Calculated properties

When YSc2AlN4 (Pmmm) is calculated with WC, the calculated VBM–CBM gap is 0.21 eV.
We ran PET-MAD-S 1.6 (machine-learned potential) on ZrAuZn4 (P6/mmm) (remark: without LO-TO splitting) and found that its highest optical phonon frequency at Γ is 232 cm⁻¹.